Computed values

When TiTc3 [Fm-3m] is calculated with DFT-PBE, the magnetic moment is 0.00 μB/atom.
We ran r2SCAN+rVV10 on Cu₆W₅S₁₀Br₆ [Cm, no. 8] and found that its magnetic moment is 0.00 μB/atom.
We ran DFT-PBEsol on SrPt2Al2 [I4/mmm] and found that its magnetic moment is 0.00 μB/atom.
We ran r2SCAN+rVV10 on WO(SeO₃)₂ [P1, no. 1] and found that its magnetic moment is 0.00 μB/atom.
When KAlSn [Pnma, no. 62] is calculated with DFT-r2SCAN, the magnetic moment is 0.00 μB/atom.
We ran DFT-r2SCAN on CsCuZrTe₃ [Cmcm, no. 63] and found that its magnetic moment is 0.00 μB/atom.
We ran DFT-r2SCAN on BaBiS2I [P212121] and found that its magnetic moment is 0.00 μB/atom.
When CsZnInCl₄ [Pnma, no. 62] is calculated with r2SCAN+rVV10, the magnetic moment is 0.00 μB/atom.
We ran DFT-r2SCAN on TaCr₃H₈ [Pm-3m, no. 221] and found that its magnetic moment is 0.77 μB/atom.
We ran r2SCAN+U on rhombohedral GaF₃ and found that its magnetic moment is 0.00 μB/atom.
We ran DFT-r2SCAN on CuCd [Pm-3m, no. 221] and found that its magnetic moment is 0.00 μB/atom.
We ran DFT-r2SCAN on MgVFe₄Si₂ [P4/mmm, no. 123] (remark: the magnetic order is undecided) and found that its magnetic moment is 0.05 μB/atom.
We ran DFT-r2SCAN on ThNi₂Be₂C [I4/mmm, no. 139] and found that its magnetic moment is 0.00 μB/atom.
When Tl₂SnTe₅ [I4/mcm, no. 140] is calculated with r2SCAN+rVV10, the magnetic moment is 0.00 μB/atom.
We ran DFT-r2SCAN on TiTcB₄ [Immm, no. 71] and found that its magnetic moment is 0.00 μB/atom.
We ran r2SCAN+rVV10 on Al₂WO₆ [P-31m, no. 162] and found that its magnetic moment is 0.00 μB/atom.
When Li6PCl3 [P3m1] is calculated with DFT-PBE, the magnetic moment is 0.00 μB/atom.
We ran rev-vdW-DF2 on Zr₂Cu [I4/mmm, no. 139] and found that its magnetic moment is 0.00 μB/atom.
When SeI₃Br₂ [Pmm2, no. 25] is calculated with r2SCAN+rVV10, the magnetic moment is 0.00 μB/atom.
We ran DFT-r2SCAN on Y₂MgO₄ [Fd-3m, no. 227] and found that its magnetic moment is 0.00 μB/atom.
When AgHg₂AlSe₄ [I-42m, no. 121] is calculated with r2SCAN+D4, the magnetic moment is 0.00 μB/atom.
When Tl4BaV2O8 [P42/mnm] is calculated with DFT-r2SCAN, the magnetic moment is 0.00 μB/atom.
We ran DFT-r2SCAN on Lu₂HgO₂Br₄ [C2/m, no. 12] and found that its magnetic moment is 0.00 μB/atom.
We ran r2SCAN+U on LiNiF₃ [Imm2, no. 44] and found that its magnetic moment is 0.00 μB/atom.
When YPd₂Cd [Fm-3m, no. 225] is calculated with DFT-PBEsol, the magnetic moment is 0.00 μB/atom.
When LiYMgSb₂ [P3m1, no. 156] is calculated with DFT-r2SCAN, the magnetic moment is 0.00 μB/atom.
When Y₄IrI₅ [C2/m, no. 12] is calculated with r2SCAN+rVV10 (remark: the magnetic order is undecided), the magnetic moment is 0.12 μB/atom.
When SbTeCl [P3m1, no. 156] is calculated with r2SCAN+rVV10, the magnetic moment is 0.00 μB/atom.
We ran DFT-r2SCAN on Sr₂Ge₂SeS₃ [P2₁, no. 4] and found that its magnetic moment is 0.00 μB/atom.
We ran r2SCAN+rVV10 on YTe₅ [Cmcm, no. 63] and found that its magnetic moment is 0.00 μB/atom.
When Zn₂SnGeAs₄ [I-4, no. 82] is calculated with DFT-r2SCAN, the magnetic moment is 0.00 μB/atom.
We ran DFT-PBEsol on TiMoH₄ [P4/mmm, no. 123] and found that its magnetic moment is 0.00 μB/atom.